First-principles data

| compound | symmetry | system | theory | remark | result |
|---|---|---|---|---|---|
| orthorhombic PbO | Pnma, orthorhombic | 2D form, number of layers: 4 | r²SCAN+rVV10 | - | ⟨d$_{NN}$⟩ 2.224 Å; distance between the outermost atomic planes 20.97 Å; mean interlayer d-spacing 6.064 Å |
| orthorhombic Na$_{2}$AgCl$_{3}$(1 0 0) | Immm, orthorhombic | 7.9 Å thick film | HSE06 | - | surface energy σ 0.30 J/m2 |
| rhombohedral TiAlN$_{2}$(11$\bar{2}$0) | R$\bar{3}$m, rhombohedral | 8.7 Å thick film | LDA | doubtful: it includes the strain energy of another functional's geometry | surface energy σ 3.35 J/m2 |
| Ta2Ru5Al3 | P-1 | neutral Al-on-Ta antisite, 30-atom cell, from the pure elements | PET-MAD-S 1.6 (machine-learned potential) | - | defect formation energy 0.33 eV |
| tetragonal Y$_{5}$Ag | P4/mmm, tetragonal | Zr$_{Y}$ (site 1 of 3), on 1 of 20 sublattice sites | MS-PBEl | doubtful: it includes the strain energy of another functional's geometry | ΔE$_{sub}$ 0.28 eV |
| Ge2 Pd2 U1 | I4/mmm, no. 139 | (100) surface plane, film thickness 4.1 Å | r2SCAN | not the ground state | electronic density of states near the Fermi level (within about 0.2 eV) 0.793 states/eV per atom; spin polarization ratio near the Fermi energy 13.95 %; largest local magnetic moment (spin contribution) 2.731 Bohr magnetons |
| monoclinic Hf$_{3}$Zr$_{2}$Ti$_{2}$N$_{7}$(1 0 0) | C2/m, monoclinic | 9.8 Å thick film | r²SCAN+SOC | - | WF 2.70 eV |
| tetragonal CaMnRuSi$_{2}$(1 0 0) | I$\bar{4}$m2, tetragonal | 7.9 Å thick film | HSE06 | doubtful: it includes the strain energy of another functional's geometry | surface energy σ 1.61 J/m2 |
| monoclinic AgCrTiS$_{4}$ | P2, monoclinic | V$_{S}^{×}$ (next to 2 Ag, 1 Cr and 2 Ti), calculated in a cell of 28 atoms | HSE06 | - | calculated widest band gap in the vicinity of the Fermi level 0.689 eV; calculated gap between the highest occupied and lowest unoccupied levels 0.689 eV; net spin magnetization integrated over the cell 12 Bohr magnetons; largest local magnetic moment (spin contribution) 3.238 Bohr magnetons |
| monoclinic Sc$_{3}$In$_{2}$Se$_{6}$ | C2/m, monoclinic | - | PBEsol | - | mean atomic volume 24.7 Å³/atom |
| hexagonal La$_{2}$AsSb(11$\bar{2}$0) | P6$_{3}$/mmc, hexagonal | 4.4 Å thick film | PBEsol | - | calculated E$_{gap}$ 0.75 eV |
| tetragonal MnAu$_{2}$Al | P4/mmm, tetragonal | - | HSE06 | not the ground state | electronic density of states near the Fermi level (within about 0.4 eV) 0.267 states/eV per atom; spin polarization ratio near the Fermi energy -20.74 %; largest local magnetic moment (spin contribution) 4.433 Bohr magnetons |